[DFT-r2SCAN] AlB3As4 (R3m, #160), at 10 GPa: calculated band gap E_g = 0.00 eV
[DFT-HSE06] SrAg2S2 (P-3m1, #164): formation energy per atom = -1.02 eV atom⁻¹
[DFT-PBEsol] Pb4MgS3Se2 (I4mm, #107): mean atomic volume = 25.4 Å3/atom
[rVV10] CuC2N2O2 (P-1) (remark: not the ground state): minimum optical phonon frequency ω_min at the Γ point (imaginary modes negative) = 92.38 cm-1